Relaxed structures from a DFT study of Cl2 adsorbed on Si(111), with one Cl on each top Si atom

They can include metastable forms and reference structures, such as a clean host or a free molecule. Learned potentials proposed many of the starting structures, and made any amorphous part.

A slab (Cl11H9Si54), relaxed in r2SCAN+rVV10 with the first 27 atoms held:
74
Lattice="11.531 0 0 -5.7655 9.9862 0 0 0 28" pbc="T T F"
H 1.921 1.11 5
H 5.765 1.11 5
H 9.609 1.11 5
H 0 4.439 5
H 3.843 4.439 5
H 7.687 4.439 5
H -1.922 7.767 5
H 1.921 7.767 5
H 5.765 7.767 5
Si 1.922 1.11 6.495
Si 5.766 1.11 6.495
Si 9.609 1.11 6.495
Si 0 4.438 6.495
Si 3.844 4.438 6.495
Si 7.687 4.438 6.495
Si -1.922 7.767 6.495
Si 1.922 7.767 6.495
Si 5.766 7.767 6.495
Si 0 0 7.28
Si 3.844 0 7.28
Si 7.687 0 7.28
Si -1.922 3.329 7.28
Si 1.922 3.329 7.28
Si 5.766 3.329 7.28
Si -3.844 6.657 7.28
Si 0 6.657 7.28
Si 3.844 6.657 7.28
Si 0.001 0 9.628
Si 3.844 0 9.628
Si 7.688 0 9.628
Si -1.921 3.329 9.628
Si 1.923 3.329 9.628
Si 5.766 3.329 9.628
Si -3.843 6.657 9.628
Si 0.001 6.657 9.628
Si 3.844 6.657 9.629
Si 0.001 2.219 10.415
Si 3.845 2.219 10.414
Si 7.689 2.219 10.414
Si -1.921 5.547 10.416
Si 1.923 5.547 10.415
Si 5.767 5.547 10.415
Si -3.843 8.876 10.414
Si 0.001 8.876 10.414
Si 3.845 8.876 10.415
Si 0.001 2.218 12.77
Si 3.845 2.218 12.769
Si 7.689 2.219 12.769
Si -1.921 5.547 12.771
Si 1.923 5.547 12.771
Si 5.767 5.547 12.771
Si -3.843 8.876 12.769
Si 0.002 8.876 12.769
Si 3.845 8.876 12.771
Si 1.924 1.109 13.539
Si 5.768 1.109 13.538
Si 9.611 1.109 13.541
Si 0.002 4.437 13.541
Si 3.846 4.437 13.539
Si 7.689 4.437 13.541
Si -1.92 7.767 13.539
Si 1.923 7.766 13.541
Si 5.768 7.766 13.541
Cl 1.929 1.109 15.6
Cl 5.769 1.109 15.598
Cl 9.612 1.109 15.602
Cl 0.004 4.435 15.603
Cl 3.846 4.434 15.602
Cl 7.688 4.435 15.603
Cl -1.919 7.77 15.602
Cl 1.922 7.768 15.603
Cl 5.77 7.768 15.603
Cl 3.89 0.107 18.588
Cl 3.878 2.097 18.576

A slab (Cl11H9Si54), relaxed in r2SCAN+rVV10 with the first 27 atoms held:
74
Lattice="11.531 0 0 -5.7655 9.9862 0 0 0 28" pbc="T T F"
H 1.921 1.11 5
H 5.765 1.11 5
H 9.609 1.11 5
H 0 4.439 5
H 3.843 4.439 5
H 7.687 4.439 5
H -1.922 7.767 5
H 1.921 7.767 5
H 5.765 7.767 5
Si 1.922 1.11 6.495
Si 5.766 1.11 6.495
Si 9.609 1.11 6.495
Si 0 4.438 6.495
Si 3.844 4.438 6.495
Si 7.687 4.438 6.495
Si -1.922 7.767 6.495
Si 1.922 7.767 6.495
Si 5.766 7.767 6.495
Si 0 0 7.28
Si 3.844 0 7.28
Si 7.687 0 7.28
Si -1.922 3.329 7.28
Si 1.922 3.329 7.28
Si 5.766 3.329 7.28
Si -3.844 6.657 7.28
Si 0 6.657 7.28
Si 3.844 6.657 7.28
Si 0 0 9.628
Si 3.844 0 9.628
Si 7.686 0 9.629
Si -1.922 3.329 9.629
Si 1.922 3.328 9.628
Si 5.765 3.329 9.629
Si -3.844 6.657 9.628
Si -0.001 6.657 9.628
Si 3.843 6.657 9.628
Si 0 2.219 10.415
Si 3.844 2.218 10.414
Si 7.687 2.219 10.416
Si -1.922 5.547 10.416
Si 1.921 5.547 10.414
Si 5.766 5.549 10.415
Si -3.843 8.876 10.414
Si 0.001 8.876 10.417
Si 3.843 8.877 10.414
Si 0 2.218 12.771
Si 3.843 2.216 12.769
Si 7.687 2.218 12.771
Si -1.922 5.547 12.771
Si 1.92 5.547 12.769
Si 5.764 5.544 12.771
Si -3.842 8.876 12.769
Si 0 8.875 12.773
Si 3.841 8.877 12.769
Si 1.922 1.109 13.541
Si 5.766 1.109 13.543
Si 9.609 1.109 13.541
Si 0 4.437 13.541
Si 3.841 4.435 13.537
Si 7.687 4.437 13.542
Si -1.921 7.765 13.543
Si 1.923 7.764 13.543
Si 5.765 7.766 13.532
Cl 1.925 1.111 15.602
Cl 5.766 1.111 15.604
Cl 9.608 1.111 15.603
Cl 0 4.438 15.603
Cl 3.843 4.438 15.598
Cl 7.679 4.445 15.603
Cl -1.925 7.764 15.604
Cl 1.932 7.761 15.604
Cl 5.768 7.802 15.6
Cl 5.589 6.043 18.28
Cl 5.509 5.299 20.13

A slab (Cl11H9Si54), relaxed in r2SCAN+rVV10 with the first 27 atoms held:
74
Lattice="11.531 0 0 -5.7655 9.9862 0 0 0 28" pbc="T T F"
H 1.921 1.11 5
H 5.765 1.11 5
H 9.609 1.11 5
H 0 4.439 5
H 3.843 4.439 5
H 7.687 4.439 5
H -1.922 7.767 5
H 1.921 7.767 5
H 5.765 7.767 5
Si 1.922 1.11 6.495
Si 5.766 1.11 6.495
Si 9.609 1.11 6.495
Si 0 4.438 6.495
Si 3.844 4.438 6.495
Si 7.687 4.438 6.495
Si -1.922 7.767 6.495
Si 1.922 7.767 6.495
Si 5.766 7.767 6.495
Si 0 0 7.28
Si 3.844 0 7.28
Si 7.687 0 7.28
Si -1.922 3.329 7.28
Si 1.922 3.329 7.28
Si 5.766 3.329 7.28
Si -3.844 6.657 7.28
Si 0 6.657 7.28
Si 3.844 6.657 7.28
Si 0 0 9.629
Si 3.844 0 9.628
Si 7.688 0 9.629
Si -1.922 3.329 9.628
Si 1.922 3.329 9.628
Si 5.766 3.329 9.629
Si -3.843 6.658 9.628
Si 0 6.658 9.628
Si 3.845 6.658 9.628
Si 0.001 2.219 10.414
Si 3.845 2.219 10.414
Si 7.688 2.219 10.416
Si -1.921 5.548 10.415
Si 1.923 5.548 10.414
Si 5.767 5.548 10.415
Si -3.843 8.877 10.416
Si 0.001 8.877 10.416
Si 3.844 8.876 10.416
Si 0 2.218 12.769
Si 3.845 2.218 12.769
Si 7.688 2.219 12.772
Si -1.922 5.548 12.771
Si 1.922 5.549 12.768
Si 5.767 5.548 12.769
Si -3.843 8.876 12.771
Si 0.001 8.877 12.772
Si 3.844 8.876 12.772
Si 1.923 1.11 13.539
Si 5.766 1.109 13.543
Si 9.61 1.109 13.543
Si 0.001 4.438 13.537
Si 3.845 4.438 13.535
Si 7.688 4.437 13.542
Si -1.921 7.767 13.542
Si 1.923 7.766 13.543
Si 5.766 7.767 13.542
Cl 1.926 1.116 15.602
Cl 5.764 1.111 15.604
Cl 9.615 1.111 15.604
Cl 0.002 4.439 15.601
Cl 3.849 4.44 15.599
Cl 7.69 4.438 15.603
Cl -1.92 7.766 15.604
Cl 1.924 7.76 15.604
Cl 5.768 7.767 15.603
Cl 1.999 3.499 18.316
Cl 1.967 3.378 20.306

A slab (Cl11H9Si54), relaxed in r2SCAN+rVV10 with the first 27 atoms held:
74
Lattice="11.531 0 0 -5.7655 9.9862 0 0 0 28" pbc="T T F"
H 1.921 1.11 5
H 5.765 1.11 5
H 9.609 1.11 5
H 0 4.439 5
H 3.843 4.439 5
H 7.687 4.439 5
H -1.922 7.767 5
H 1.921 7.767 5
H 5.765 7.767 5
Si 1.922 1.11 6.495
Si 5.766 1.11 6.495
Si 9.609 1.11 6.495
Si 0 4.438 6.495
Si 3.844 4.438 6.495
Si 7.687 4.438 6.495
Si -1.922 7.767 6.495
Si 1.922 7.767 6.495
Si 5.766 7.767 6.495
Si 0 0 7.28
Si 3.844 0 7.28
Si 7.687 0 7.28
Si -1.922 3.329 7.28
Si 1.922 3.329 7.28
Si 5.766 3.329 7.28
Si -3.844 6.657 7.28
Si 0 6.657 7.28
Si 3.844 6.657 7.28
Si 0 0 9.629
Si 3.843 0 9.628
Si 7.687 0 9.629
Si -1.921 3.328 9.628
Si 1.922 3.329 9.628
Si 5.766 3.329 9.628
Si -3.844 6.657 9.628
Si 0 6.657 9.628
Si 3.844 6.657 9.629
Si 0.001 2.219 10.417
Si 3.844 2.219 10.415
Si 7.688 2.219 10.415
Si -1.921 5.547 10.414
Si 1.923 5.548 10.415
Si 5.766 5.548 10.416
Si -3.844 8.877 10.414
Si 0 8.876 10.415
Si 3.844 8.876 10.415
Si 0.001 2.219 12.773
Si 3.844 2.22 12.769
Si 7.689 2.22 12.77
Si -1.92 5.546 12.769
Si 1.923 5.548 12.771
Si 5.766 5.548 12.771
Si -3.844 8.878 12.769
Si 0.003 8.878 12.77
Si 3.845 8.877 12.771
Si 1.924 1.11 13.543
Si 5.767 1.112 13.539
Si 9.611 1.109 13.543
Si 0.002 4.439 13.543
Si 3.845 4.438 13.542
Si 7.689 4.438 13.542
Si -1.92 7.767 13.533
Si 1.924 7.766 13.541
Si 5.767 7.767 13.542
Cl 1.93 1.104 15.604
Cl 5.765 1.104 15.6
Cl 9.609 1.108 15.604
Cl 0.001 4.443 15.604
Cl 3.845 4.437 15.603
Cl 7.688 4.435 15.603
Cl -1.946 7.749 15.601
Cl 1.914 7.769 15.602
Cl 5.765 7.767 15.603
Cl -0.438 8.705 18.291
Cl 0.143 9.091 20.16
